- Pb₃SnGe₄ (space group No. 156): r2SCAN+rVV10 volume per atom 30.4 Å³ per atom
- Zn₃MgO₄ (space group No. 115), +3% (001) biaxial strain: vdW-DF2 elastic strain energy 7.056 meV/atom, average in-plane stress (tensile positive) 2.930 GPa
- BaSrZnTeO6 (space group Cm): BLYP (remark: doubtful: it includes the strain energy of another functional's geometry) mixing energy relative to Sr₂ZnTeO₆ and Ba₂ZnTeO₆ in the C2/m structure 14.24 meV/atom
- RuLa₃Sb (space group No. 221): r2SCAN meta-GGA (remark: doubtful; without LO-TO splitting) highest optical phonon frequency at Γ 127 1/cm